Simulation summary

Compound & Symmetry & Theory & Result & experiment \\
\hline
tetragonal Rh$_{2}$Zn$_{2}$Ge & P4/mbm & r²SCAN & Drude plasma energy ħΩ_p 4.64 eV; Fermi velocity v$_{F}$ (rms) 5.47 ×10⁵ m/s; ρλ 13.5 ×10⁻¹⁶ Ω m²; lowest free-carrier plasma energy 3.71 eV; plasma frequency along the direction where it is highest 6.09 eV; product of resistivity and electron mean free path along the most favourable axis 8.30 ×10⁻¹⁶ Ω m² & - \\
orthorhombic germanium(II) telluride & Cmcm & r2SCAN + SOC & r2SCAN gap with SOC 0.16 eV & GeTe (R3m): optical gap 0.5 eV \\
Y3NiAl3Sn2 & P-62m & r²SCAN & wavelength of the reflectance dip 490 nm; reflectance at the local minimum of the reflection spectrum 47 % & - \\
rhombohedral Rb$_{4}$U$_{3}$PuSe$_{8}$ & R$\bar{3}$m & r2SCAN+rVV10 & on-site magnetic moment m_U 2.63 Bohr magnetons; on-site magnetic moment m_Pu 5.02 Bohr magnetons & - \\
C5H6FN3O3 & P21/m & r2SCAN+rVV10 & electron band mass 4.40 mₑ & - \\
cubic Rb$_{2}$KAsBr$_{6}$ & Fm$\bar{3}$m & r2SCAN + SOC & VB spin splitting 0.00 meV; valence-band spin-splitting constant 0.00 eV Å; SOC-induced conduction-band spin splitting 0.00 meV; k-linear conduction-band spin-splitting coefficient 0.00 eV Å & - \\
CaLa2HfP4 & P2/m & r²SCAN & wavelength of the reflectance dip 450 nm; reflectance at the local minimum of the reflection spectrum 33 % & - \\
monoclinic Pt$_{4}$ZnSi$_{3}$ & Pm & r²SCAN & calculated band gap 0.00 eV & - \\
triclinic Cu$_{3}$CoF$_{8}$ & P1 & r2SCAN+U & B/G 2.81; longitudinal sound velocity v$_{L}$ 4.00 km s⁻¹; shear wave velocity 1.96 km s⁻¹; average speed of sound 2.21 km s⁻¹; Debye temp. 279 K; κ$_{min}$ 0.80 W/m-K & - \\
tetragonal Fr$_{5}$AgPoO$_{2}$ & P4/mmm & r2SCAN+rVV10 shifted to the HSE06 gap & RI at 589 nm (polarization ⊥ c) 2.14; index of refraction along c at a wavelength of 589 nm 2.22 & - \\
orthorhombic Sr$_{3}$Cu$_{4}$ & Cmcm & r²SCAN & calculated band gap 0.00 eV & - \\
orthorhombic Y$_{3}$RhIr$_{2}$In$_{2}$Sn & Amm2 & r²SCAN & yttrium 4d density of states at the Fermi energy per eV per yttrium atom 0.70; rhodium 4d density of states at the Fermi energy per eV per rhodium atom 0.49; iridium 5d density of states at the Fermi energy per eV per iridium atom 0.43; indium 5s density of states at the Fermi energy per eV per indium atom 0.034; indium 5p density of states at the Fermi energy per eV per indium atom 0.57; tin 5s density of states at the Fermi energy per eV per tin atom 0.033 & - \\
orthorhombic SiH$_{4}$Te & Amm2 & r2SCAN+rVV10 shifted to the HSE06 gap & refractive index along the a axis at 589 nm 2.30; refractive index along the b axis at 589 nm 1.79; index of refraction along c at a wavelength of 589 nm 1.93 & - \\
tetragonal AgMn$_{2}$GeTe$_{4}$ & I$\bar{4}$2m & r2SCAN+rVV10 & electric field gradient V$_{zz}$ at Ag 1.57 ×10²¹ V/m²; (V$_{xx}$ − V$_{yy}$)/V$_{zz}$ at the Ag site 0.00; electric field gradient V$_{zz}$ at Mn 0.92 ×10²¹ V/m²; (V$_{xx}$ − V$_{yy}$)/V$_{zz}$ at the Mn site 0.00; magnitude of C$_{Q}$(Mn) 7.36 MHz; max. NQR freq. (Mn) 2.21 MHz & - \\
Y2NiAuGa4 & Amm2 & r²SCAN & C11 164 GPa; C12 94.6 GPa; C13 42.9 GPa; C22 186 GPa; C23 62.6 GPa; C33 192 GPa & - \\
Ca2Pd7GaP3 & I-4m2 & r²SCAN & ρ × λ (worst axis) 71.1 ×10⁻¹⁶ Ω m² & - \\
full-Heusler Ru2CrAl & Fm-3m & r²SCAN & L* (CIELAB colour) 83; CIELAB red-green coordinate a* 1; yellowness (b*) 0.00; C* (CIELAB color) 1 & - \\
monoclinic SrAg$_{2}$NiF$_{6}$ & P2$_{1}$/c & r2SCAN+U & hole effective mass along the b axis 7.5 mₑ; hole effective mass at 9 degrees from the crystallographic a direction 12 mₑ & - \\
PtAuZn2 & Cmmm & r²SCAN & absorption cross section per unit volume of a small sphere in water from 400 to 700 nm 22 μm²/μm³; absorption cross section per unit volume of a small sphere in water from 700 to 1350 nm 3.5 μm²/μm³ & - \\
monoclinic HfMoO$_{4}$ & C2/m & r2SCAN+U & electron band mass 2.70 mₑ & - \\
monoclinic Ag$_{3}$RhF$_{6}$ & P2$_{1}$/c & r²SCAN & heat of formation -1.46 eV atom⁻¹ & - \\
UFr$_2$S$_4$ & I4/mmm & r2SCAN+rVV10 shifted to the HSE06 gap & RI at 589 nm (polarization ⊥ c) 1.52; index of refraction along c at a wavelength of 589 nm 3.11 & - \\
orthorhombic ZnScInO$_{4}$ & Imma & r²SCAN & heat of formation -2.45 eV atom⁻¹ & - \\
KTl4F5 & I4/m & r²SCAN & electron band mass 0.61 mₑ & - \\
HfTi3Sn2C2 & P3m1 & r²SCAN & DOS at E$_{F}$ with SOC 0.44 per eV per atom & - \\
triclinic BaGaB$_{4}$O$_{8}$(OH)·H$_{2}$O & P$\bar{1}$ & HSE & calculated min. direct gap 6.84 eV; calculated band gap including spin-orbit coupling 6.84 eV & - \\
NbBr2Cl2 & Immm & r2SCAN+rVV10 & effective electron mass in the c direction 2.0 mₑ; electron effective mass m$_{e}$* along the a direction 3.2 mₑ; b-axis electron effective mass 4.3 mₑ & - \\
hexagonal TiCu$_{2}$P$_{2}$ & P6$_{3}$/mmc & r²SCAN & average Ti Bader charge 1.53 e; average Cu Bader charge 0.28 e; average P Bader charge -1.04 e & - \\
NaPb2RhO6 & R3 & r²SCAN & ρ × λ (worst axis) 80.1 ×10⁻¹⁶ Ω m² & - \\
orthorhombic Sr$_{5}$LaMg$_{6}$ & Immm & r²SCAN & spectral width of the indefinite-permittivity range 0.00 eV; interband ε$_{2}$ averaged over 800–2500 nm 27 & - \\
hexagonal Sc$_{6}$CoIn$_{2}$ & P$\bar{6}$2m & r²SCAN & D(E$_{F}$) 0.55 per eV per atom & - \\
monoclinic CdC$_{5}$ONH$_{5}$Cl$_{2}$ & C2/c & HSE & calculated band gap 4.57 eV & - \\